Simulation summary

an O vacancy holding one H in amorphous Ga-Zn oxide (Ga:Zn = 1:5), charge 0, with H bonded to Zn at 1.65 Å, Zn at 1.79 Å, and 2.67 Å from the nearest O | r2SCAN (remark: a learned potential made the glass) | Bader charge of H: -0.41 e
interstitial hydrogen in amorphous indium gallium zinc oxide (In:Ga:Zn = 2:3:1), H bound to a pair of Zn atoms at distances of 1.85 and 1.86 Å, q = 0, no O closer to H than the one at 2.57 Å | r2SCAN (remark: a learned potential made the glass) | Bader charge of H: -0.22 e